Calculated properties

## ZnGa2Se4 in Ama2, #40, biaxially strained by -0.5% in the (001) plane
DFT (PBEsol) results
strain energy per atom: 0.347 meV/atom
average in-plane normal stress (+ tensile, − compressive): -0.271 GPa

## AuCuSn2 in Pnnm, #58, (100) in-plane biaxial strain of +3%, no out-of-plane cell relaxation
PET-OMat-S (machine-learned potential) results
strain energy per atom: 19.68 meV/atom
average in-plane normal stress (+ tensile, − compressive): 4.446 GPa

## PSe in P-3m1, #164, +0.75% uniaxial deformation along [11-20]
PBE+D3(BJ) results
strain energy per atom: 0.345 meV/atom
uniaxial stress σ (positive in tension): 0.782 GPa

## ZrO2 in P4_2/nmc, #137, sheared by +2.25% between the [110] and [001] axes
PET-OMat-S (machine-learned potential) results
strain energy per atom: 0.347 meV/atom
τ: 0.419 GPa

## Sc2InN3 in C2/m, #12, -0.75% uniaxial deformation along [001]
DFT (PBEsol) results
strain energy per atom: 0.717 meV/atom
uniaxial stress σ (positive in tension): -2.455 GPa

## TaNbSb2O10 in Pm, #6, biaxially strained by -1.2% in the (001) plane
PET-MAD-S 1.6 (machine-learned potential) results
strain energy per atom: 4.249 meV/atom
average in-plane normal stress (+ tensile, − compressive): -3.935 GPa

## IrPtNi2Si4 in Pm, #6, biaxially strained by +2% in the (100) plane
MACE-MPA-0 (machine-learned potential) results
strain energy per atom: 8.462 meV/atom
average in-plane normal stress (+ tensile, − compressive): 4.863 GPa

## BiSbTe3, 2D sheet, +2% in-plane biaxial strain
DFT (PBEsol) results
strain energy per atom: 5.640 meV/atom
average in-plane stress (tensile positive): 1.371 N/m

## Mg2PtPd in Fm-3m, #225, +0.5% uniaxial deformation along [111]
SevenNet-l3i5 (machine-learned potential) results
strain energy per atom: 0.139 meV/atom
uniaxial stress σ (positive in tension): 0.547 GPa

## Ti2Si3C5 in P3m1, #156, +2.4% uniaxial deformation along [1-100]
DFT (PBE) results
strain energy per atom: 6.270 meV/atom
uniaxial stress σ (positive in tension): 7.363 GPa

## InAlN2 in P3m1, #156, biaxially strained by -1% in the (10-10) plane
DFT-LDA results
strain energy per atom: 2.532 meV/atom
average in-plane normal stress (+ tensile, − compressive): -3.238 GPa

## Cd7Sn in P4/mmm, +4.5% shear strain between [001] and [100]
DFT (r2SCAN) results
remark: doubtful
strain energy per atom: -1.927 meV/atom

## InGaAs2 in Aem2, #39, -1% uniaxial deformation along [001]
DFT (r2SCAN) results
strain energy per atom: 0.535 meV/atom
uniaxial stress σ (positive in tension): -0.642 GPa

## WMoS2Se2 in P-6m2, #187, biaxially strained by -4.5% in the (0001) plane
DFT-LDA results
strain energy per atom: 70.80 meV/atom
average in-plane normal stress (+ tensile, − compressive): -14.69 GPa

## orthorhombic Ca2Si, sheared by +1.8% between the [100] and [010] axes
PET-OMAD-S (machine-learned potential) results
strain energy per atom: 0.918 meV/atom
τ: 0.626 GPa

## LiFe6Ga4 in R-3m, -1.5% biaxial strain in the (0001) plane
DFT (PBEsol) results
remark: doubtful
strain energy per atom: 7.373 meV/atom